Calculated properties

Within r2SCAN, Cu solute at the Σ13 (510)/[001] symmetrical tilt grain boundary of bcc Mo (solute in its most stable interstitial site, area per solute 0.76 nm²) (remark: this method missed its lab check) is found to have a segregation energy from a substitutional site in bulk Mo (negative if bound) of -1.02 eV.